formula  symmetry  system  lab value  theory  remark  result
barium carbide (Ba$_3$C)  P6$_3$/mcm  (0001) in-plane biaxial strain of -1%  -  DFT (PBE)  -  electronic DOS in a window of about ±0.2 eV centered on the Fermi energy 0.928 states/eV per atom
L10 PtZn  -  -  -  DFT (PBEsol)  -  electronic DOS in a window of about ±0.2 eV centered on the Fermi energy 0.215 states/eV per atom; average Fermi velocity 11.70 10⁵ m/s; Voigt–Reuss–Hill shear modulus 74.28 GPa; isotropic Young's modulus in the Voigt–Reuss–Hill (VRH) scheme 198.8 GPa; C11 338.2 GPa; C12 113.6 GPa
ruthenium manganese oxide (RuMnO$_4$)  Cmmm  -  -  PW91  doubtful  electronic DOS in a window of about ±0.2 eV centered on the Fermi energy 0.485 states/eV per atom; spin polarization around the Fermi energy 22.34 %; highest spin moment of any atom 2.336 μ_B
AuCuSn$_2$ intermetallic  Imm2  (100) in-plane biaxial strain of +3%  -  DFT (PBEsol)  -  electronic DOS in a window of about ±0.2 eV centered on the Fermi energy 0.364 states/eV per atom
manganese arsenide (MnAs)  Pnma  (001) in-plane biaxial strain of -0.5%  unstrained MnAs (NiAs type, P63/mmc): ordered moment 3.4 μB (for Mn)  DFT (PBEsol)  -  electronic DOS in a window of about ±0.2 eV centered on the Fermi energy 0.542 states/eV per atom; spin polarization around the Fermi energy -39.59 %; highest spin moment of any atom 1.651 μ_B; strain energy 0.481 meV atom⁻¹; mean in-plane stress (negative in compression) -1.316 GPa
CsCl-type AgLa  Pm-3m  (001) in-plane biaxial strain of -1%  -  DFT (PBE)  -  electronic DOS in a window of about ±0.2 eV centered on the Fermi energy 1.100 states/eV per atom; average Fermi velocity 4.392 10⁵ m/s; strain energy 0.813 meV atom⁻¹; mean in-plane stress (negative in compression) -0.333 GPa
tantalum platinum telluride (TaPtTe$_4$)  P2/m  -  -  PBE+D3(BJ)  -  electronic DOS in a window of about ±0.2 eV centered on the Fermi energy 0.601 states/eV per atom
Na3Cd  Fm-3m  -  -  WC  -  electronic DOS in a window of about ±0.2 eV centered on the Fermi energy 0.448 states/eV per atom; average Fermi velocity 8.181 10⁵ m/s
rhenium chloride (ReCl$_6$)  R-3  pressure: 2 GPa  -  rev-vdW-DF2  -  electronic DOS in a window of about ±0.2 eV centered on the Fermi energy 0.607 states/eV per atom; spin polarization around the Fermi energy 54.08 %; highest spin moment of any atom 0.742 μ_B
MnCoNi2  C2/m  -  -  DFT (PBE)  -  electronic DOS in a window of about ±0.2 eV centered on the Fermi energy 1.061 states/eV per atom; average Fermi velocity 2.671 10⁵ m/s; spin polarization around the Fermi energy -29.58 %; highest spin moment of any atom 3.075 μ_B
nickel iridium chloride (NiIrCl$_6$)  C2  -4.5% uniaxial strain parallel to [100]  -  PBE+D3(BJ)  -  electronic DOS in a window of about ±0.2 eV centered on the Fermi energy 0.641 states/eV per atom; spin polarization around the Fermi energy 82.50 %; highest spin moment of any atom 1.120 μ_B; strain energy 9.580 meV atom⁻¹; uniaxial stress (tension positive) -3.018 GPa
SnGe2TeS2Se3  -  sheet, on the lattice of SnPt2TeS2Se3  -  r2SCAN meta-GGA  -  electronic DOS in a window of about ±0.2 eV centered on the Fermi energy 0.186 states/eV per atom
palladium nickel germanide (PdNiGe$_2$)  Pmn2$_1$  (010) in-plane biaxial strain of -0.8%  -  DFT (PBE)  -  electronic DOS in a window of about ±0.2 eV centered on the Fermi energy 0.291 states/eV per atom; strain energy 1.033 meV atom⁻¹; mean in-plane stress (negative in compression) -1.020 GPa
cubic BaPbO$_3$  Pm-3m  -  -  TPSS  doubtful  electronic DOS in a window of about ±0.2 eV centered on the Fermi energy 0.099 states/eV per atom
Co$_2$Ni$_3$Cu$_3$ intermetallic  P4mm  (110) in-plane biaxial strain of +1%  -  DFT (PBEsol)  doubtful  electronic DOS in a window of about ±0.2 eV centered on the Fermi energy 1.065 states/eV per atom; highest spin moment of any atom 1.597 μ_B; strain energy 1.222 meV atom⁻¹
fcc Ag  -  -  -  DFT (PBEsol)  -  electronic DOS in a window of about ±0.2 eV centered on the Fermi energy 0.262 states/eV per atom; average Fermi velocity 14.22 10⁵ m/s
ZrAu$_2$ intermetallic  I4/mmm  -  -  DFT (PBEsol)  -  electronic DOS in a window of about ±0.2 eV centered on the Fermi energy 0.544 states/eV per atom; average Fermi velocity 2.486 10⁵ m/s; ħω_p (directional average) 2.466 eV; free-carrier plasma energy in the ab plane 2.635 eV; Drude plasma energy ħω_p along the c axis 2.085 eV; ρ × λ (directional average) 30.18 10⁻¹⁶ Ω m²
TiMoS2Te2  P3m1  -  -  LDA (VWN)  -  electronic DOS in a window of about ±0.2 eV centered on the Fermi energy 0.445 states/eV per atom
RuIr$_2$ intermetallic  Amm2  in the RuCo$_2$ lattice  -  MS2  doubtful: it relaxed to a cell whose proportions differ from the given one's by over 8%  electronic DOS in a window of about ±0.2 eV centered on the Fermi energy 0.797 states/eV per atom
Li2MgCd  Fm-3m  -  -  MS2  -  electronic DOS in a window of about ±0.2 eV centered on the Fermi energy 0.349 states/eV per atom; average Fermi velocity 9.923 10⁵ m/s
AgAlNF  P3m1  -  -  DFT-LDA  -  electronic DOS in a window of about ±0.2 eV centered on the Fermi energy 0.467 states/eV per atom; average Fermi velocity 3.214 10⁵ m/s
hafnium tantalum nitride (HfTa$_4$N$_5$)  I4/mmm  pressure: 3 GPa  -  DFT (PBE)  -  electronic DOS in a window of about ±0.2 eV centered on the Fermi energy 0.329 states/eV per atom
Au$_2$Ga intermetallic  I4/mmm  -  -  DFT-LDA  -  electronic DOS in a window of about ±0.2 eV centered on the Fermi energy 0.319 states/eV per atom; average Fermi velocity 10.03 10⁵ m/s
α-MnTe  P6$_3$/mmc  -3% biaxial strain parallel to (0001), zero out-of-plane strain  -  DFT (PBE)  doubtful  electronic DOS in a window of about ±0.2 eV centered on the Fermi energy 0.139 states/eV per atom